Formula  Space group  System  Method  Remark  Result
M-phase (P21/c) ZrO2 (-111) film with 6 layers of metal ions and vacuum on both sides  -  with 2 H2O taken up on each face, doped with 1 Ti for Zr per 44 Å² cell, dopants in the second cation layer  r²SCAN on r²SCAN+rVV10 geometries  not checked against measurements  ΔE_sol (host + rutile TiO2 → doped host + monoclinic ZrO2) 0.376 eV per Ti
a shorted capacitor of wurtzite Ga0.67Sc0.33N (0001) between Ti-ended TiB2(0001) electrodes  -  8 cation planes thick, ordered alloy with zigzag chains of the rarer cation, AlB2-type TiB2 strained to fit the film, single domain  r²SCAN+rVV10  not checked against measurements; the electrode is strained by up to 5.3%; an interface reacted; rough, as the potential in the film isn't linear  internal electric field along the film normal (positive along the polarization) 2.0 MV/cm
MgO  Fm-3m  N on O's site next to N on O's site, charge +1, spin 1/2, about D2h symmetry, nucleus: O with 6 Mg at 2.05 to 2.19 Å, 2.78 Å from the atom with the most spin, mean of 4 alike  DFT-HSE06  this charge is never the stable one  smallest-magnitude principal value of the ¹⁷O hyperfine tensor -0.22 MHz; ¹⁷O principal hyperfine coupling constant (middle by magnitude) 4.75 MHz; ¹⁷O A-tensor eigenvalue of largest magnitude 4.95 MHz; A_iso^core(¹⁷O) 1.15 MHz
β-Ga2O3  No. 12  Pd_{Ga} center, charge +1, on the Ga site with 6 O at 1.94 to 2.07 Å, atom: O with 2 Ga at 1.86 to 1.97 Å and 1 Pd at 1.99 Å, 2.0 Å from the defect  PBEsol ΔSCF on r²SCAN geometries  such values missed their lab check  O 1s core-level shift relative to the same site in the perfect crystal 0.59 eV; O 1s BE shift referenced to the mean over O sites in the pristine host 0.37 eV
Zn(C2H5)2* on hfac-precovered Ir(111) (1.9 hfac/nm²)  -  1.61 nm² cell, hfac: hexafluoroacetylacetonate  optB88-vdW//rev-vdW-DF2  the same calculation in rev-vdW-DF2 missed its lab check on clean surfaces  energy of adsorption (negative = exothermic) -1.90 eV
acid hydrolysis of the Si–Ge bond in the SiGe cluster model SiH(GeH3)2-GeH3 by aqueous H3O⁺  -  direct reaction in 1 M etchant without forming an adduct, 3 extra explicit solvent waters  ωB97M-V/SMD//B3LYP-D4  this method missed its lab check; probably too high, as the hydronium must stay beside the bond; ωB97M-V's barriers for Ge and SiGe are far above those from measured etch rates  Gibbs free energy of activation ΔG‡ at 25 °C for the greatest climb from the reactants or any previously reached minimum 170.9 kJ/mol; log10 of the Eyring rate constant per bond (s⁻¹) at 25 °C and 1 M etchant -17.1; log10 k_Eyring (second order, per bond, k in L mol⁻¹ s⁻¹, dilute limit, 25 °C) -17.1
(100) surface of Si0.5Ge0.5 in the 2×1 reconstruction with one H at each end of every dimer  -  etch step (*Ge)(*Si)Ge(OH)2 + H2O(g) → (*Si)Ge(OH)3 + *GeH (H2O breaking the Ge-Ge back bond; once the site has reacted with 1 H2O), at the Ge coordinated before reaction to two O (1.79, 1.80 Å), one Si (2.40 Å) and one Ge (2.44 Å), the 2.44 Å bond breaking, 1.22 nm² cell  RPBE//r²SCAN+rVV10  r2SCAN+rVV10 missed its lab check on barriers; one random arrangement of the alloy  activation barrier relative to the adsorbed reactants 1.74 eV; barrier height relative to the separated reactants 1.55 eV; ΔE‡_rev 0.77 eV
antipolar orthorhombic (Pbca) Hf0.5Zr0.5O2 with Zn on 3.12% of the cation sites and compensating vacancies on 1.56% of the O sites  -  clamped to the polar phase's (111) plane at 0% biaxial strain, in its own lowest orientation, one quasi-random Zr16Hf15ZnO63 cell  r²SCAN+rVV10  not checked against measurements  minimum pseudocubic lattice parameter 5.024 angstrom; pseudocubic lattice parameter b_pc, with a_pc ≤ b_pc ≤ c_pc 5.077 angstrom; longest pseudocubic lattice parameter 5.246 angstrom
ZrO2(-111) (monoclinic, clean surface)  -  O atom (in ClOS; bonded to S, and to Zr of the surface) of reacted SOCl2 (split into ClOS (on O and Zr) and Cl (on Zr)), adsorbed at a surface density of 0.75 × 10¹⁴ per cm²  HSE06 ΔSCF on r²SCAN+rVV10 geometries  its lab check passed, but had no case like this; other products may be lower  O 1s binding energy (referenced to the vacuum level of the adsorbate-free surface, calibrated to one measured line) 537.68 eV; O 1s core-level shift with respect to the substrate line 2.50 eV
C-type Y2O3  -  (F_{O} + H_{i}) complex, charge -1, spin 1/2, about C1 symmetry, nucleus: Y with 6 O at 2.25 to 2.38 Å, 3.75 Å from the atom with the most spin  DFT-HSE06  hardly checked against measurements for such a metal; the orbital term is left out, and may be large; the isotropic part lacks core polarization  ⁸⁹Y isotropic hyperfine coupling constant -20.7 MHz; Y-89 axial HFCC b (A∥ = a_iso + 2b) -2.68 MHz
AlH2 + NiCl2 → AlH2Cl + NiCl reaction with all species adsorbed on Al-terminated NiAl(100)  -  -  RPBE//rev-vdW-DF2  this method puts whole depositions too far uphill  reaction energy E_rxn, non-interacting separate adsorbates -0.10 eV
HfZrO4  Pc  Al on Zr's site next to Al on Zr's site, polar orthorhombic phase, Hf and Zr in alternate (001) planes, charge -1, spin 1/2, about C1 symmetry, nucleus: Al with 6 O at 1.87 to 2.04 Å, part of the defect, 1.87 Å from the atom with the most spin  DFT-HSE06  this charge is never the stable one; the isotropic part lacks core polarization  ²⁷Al principal hyperfine constant A_ii (smallest in magnitude) -27.0 MHz; ²⁷Al principal hyperfine constant A_ii (middle in magnitude) -30.9 MHz; aluminum-27 A-tensor principal value with the largest magnitude -31.2 MHz
amorphous HfO2 between TiN(001) electrodes  -  Ti atom (bonded to 5 N at 2.00 to 2.16 Å and 1 F at 2.17 Å; bonded to the added F; in the electrode's outer plane) at F on O's site (2.0 Å into the amorphous HfO2 from the electrode's outer plane) in a stack  r²SCAN ΔSCF  atoms' shifts narrowly missed their lab check; one small model of the interface; the stack has a lower, rebuilt form  Ti 2p core-level shift relative to the same atom in the defect-free structure -0.20 eV
amorphous InGaZnO4 with a low mass density of 5.53 g cm⁻³  -  O atom (bonded to 1 In and 2 Ga; 3.13 Å from the defect) at an O vacancy holding two H (charge 0; as two H on metals; the missing O was bonded to 3 In and 1 Ga; nearest metals Ga at 1.9 Å, In at 2.3 Å, In at 2.4 Å, In at 2.8 Å and Zn at 3.3 Å)  LAK on r²SCAN geometries  such values missed their lab check; a learned potential made the glass; includes a lasting rearrangement of the glass  ¹⁷O QCC (C_Q) 3.87 MHz
amorphous Ga-Zn oxide (Ga:Zn = 5:1)  -  O atom (bonded to 2 Ga and 2 Zn; 2.93 Å from the defect) at an O vacancy holding two H (charge +2; as one H on metal and a hydroxyl; the missing O was bonded to 3 Ga; nearest metals Ga at 1.8 Å, Ga at 1.8 Å, Ga at 2.5 Å, Ga at 3.3 Å and Ga at 3.4 Å)  DFT-r2SCAN  such values missed their lab check; a learned potential made the glass  ¹⁷O QCC (C_Q) 3.86 MHz; EFG asymmetry parameter η 0.55
monoclinic HfO2  No. 14  (F_{O} + Lu_{Hf}) complex, charge state 0, at the O site coordinated by 3 Hf at 2.04–2.14 Å  DFT-r2SCAN  -  q_Bader(O) for one atom 3.1 Å from the defect center -1.31 e; O Bader charge averaged over 2 atoms located 3.3 Å from the center of the defect -1.36 e; q_Bader(O) for one atom 3.4 Å from the defect center -1.36 e; average Bader charge of 2 O atoms 3.6 Å from the defect center (lower-valued of 2 types at that distance) -1.33 e; Bader charge of one O atom 3.6 Å from the defect center (higher value of the 2 types at that distance) -1.30 e; q_Bader(O) for one atom 4.8 Å from the defect center -1.35 e